Calculated properties

Formula  Space group  System  Method  Electronic DOS in a window of about ±0.4 eV centered on the Fermi energy [states/eV per atom]
Al4Ca2CuPt3  No. 21  point defect Cd_Al (site 1 of 3), 1 in 12  HISS  0.338